a 5-atom Re cluster on graphene, lowest flat-lying form / r²SCAN+rVV10 / d_min(Re-Re) in the cluster 2.25 Å / minimum distance to surface C atoms 2.16 Å / cluster net charge from Bader analysis 1.40 e / net Hirshfeld spin moment of the cluster 1.0 μ_B / adhesion energy of the cluster to the support, without cluster relaxation energy (positive = attractive) 2.69 eV